Calculated properties

Crystal, Symmetry, Functional, Remark, Result
MoAg2MgSe4, I-4, HSE12s, not the ground state, volume 26.6 Å³ per atom
GeBiTe3, P-31m, DFT (r2SCAN), -, calculated smallest direct gap 0.548 eV